- rhombohedral LaAlO3 (R-3c), Sr on La's site next to a vacancy of O: HSE (remark: a level of Sr_La–v_O may be missing) pair binding energy (Fermi level at the valence band maximum, positive if bound) 0.08 eV, pair binding energy (Fermi level in the middle of the gap, positive if bound) 0.39 eV, pair binding energy (Fermi level at the conduction band minimum, positive if bound) -0.08 eV